DFT results

With HISS, we obtain for an O vacancy with two H inside, in amorphous InGaO (cation ratio In:Ga = 1:1) (mean over sites) (remark: a learned potential made the glass; not checked against measurements) a ΔE per H for filling the vacancy from H<sub>2</sub>(g), q = 0 (empty) → 0 (filled), E<sub>F</sub> = E<sub>CBM</sub> (negative = favorable) of -0.10 eV and a ΔE per H for filling the vacancy from H<sub>2</sub>(g), q = +2 (empty) → 0 (filled), E<sub>F</sub> = E<sub>CBM</sub> (negative = favorable) of -0.42 eV.
Calculations on O-site H (H_O) in a low-density amorphous InGaZnO<sub>4</sub> model (5.24 g/cm³) (mean over sites) with DD-PBE0 (remark: a learned potential made the glass; not checked against measurements) yield a ΔE per H for filling the vacancy from H<sub>2</sub>(g), q = 0 (empty) → +1 (filled), E<sub>F</sub> = E<sub>CBM</sub> (negative = favorable) of 0.29 eV and a ΔE per H for filling the vacancy from H<sub>2</sub>(g), q = +2 (empty) → +1 (filled), E<sub>F</sub> = E<sub>CBM</sub> (negative = favorable) of -1.29 eV.
Calculations on an O vacancy that has trapped two H in amorphous In–Ga–Zn oxide of composition In:Ga:Zn = 3:1:2 (mean over sites) with HSE06 (remark: a learned potential made the glass; not checked against measurements) yield a ΔE per H for filling the vacancy from H<sub>2</sub>(g), q = 0 (empty) → 0 (filled), E<sub>F</sub> = E<sub>CBM</sub> (negative = favorable) of 0.33 eV and a ΔE per H for filling the vacancy from H<sub>2</sub>(g), q = +2 (empty) → 0 (filled), E<sub>F</sub> = E<sub>CBM</sub> (negative = favorable) of 0.34 eV.
Calculations on an O vacancy that has trapped two H in amorphous In–Ga–Zn oxide of composition In:Ga:Zn = 3:1:1 (mean over sites) with DD-PBE0 (remark: a learned potential made the glass; not checked against measurements) yield a ΔE per H for filling the vacancy from H<sub>2</sub>(g), q = 0 (empty) → 0 (filled), E<sub>F</sub> = E<sub>CBM</sub> (negative = favorable) of 0.21 eV and a ΔE per H for filling the vacancy from H<sub>2</sub>(g), q = +2 (empty) → 0 (filled), E<sub>F</sub> = E<sub>CBM</sub> (negative = favorable) of 0.04 eV.
With HSE06, we obtain for an O vacancy holding one H in amorphous Ga-Zn oxide (Ga:Zn = 1:1) (mean over 4 sites with 1 Ga + 2 Zn around the site) (remark: a learned potential made the glass; not checked against measurements) a ΔE per H for filling the vacancy from H<sub>2</sub>(g), q = 0 (empty) → +1 (filled), E<sub>F</sub> = E<sub>CBM</sub> (negative = favorable) of 0.24 eV and a ΔE per H for filling the vacancy from H<sub>2</sub>(g), q = +2 (empty) → +1 (filled), E<sub>F</sub> = E<sub>CBM</sub> (negative = favorable) of -0.96 eV.
Calculations on an O vacancy that has trapped two H in amorphous In–Ga–Zn oxide of composition In:Ga:Zn = 1:2:1 (mean over sites) with HSE06 (relaxed in HSE06) (remark: a learned potential made the glass; not checked against measurements) yield a ΔE per H for filling the vacancy from H<sub>2</sub>(g), q = 0 (empty) → 0 (filled), E<sub>F</sub> = E<sub>CBM</sub> (negative = favorable) of 0.14 eV and a ΔE per H for filling the vacancy from H<sub>2</sub>(g), q = +2 (empty) → 0 (filled), E<sub>F</sub> = E<sub>CBM</sub> (negative = favorable) of -0.14 eV.